Simulation summary

According to PBEsol on HSE06 geometries, Li on Zn's site next to Na on Zn's site in wurtzite ZnO (space group P63mc) (charge -1, spin 1/2, about C1 symmetry) has a net unpaired spin on all lithium atoms combined of 0.00 electrons, a net unpaired spin on all sodium atoms combined of 0.01 electrons, a net unpaired spin on all oxygen atoms combined of 0.86 electrons and a net unpaired spin on all zinc atoms combined of 0.13 electrons.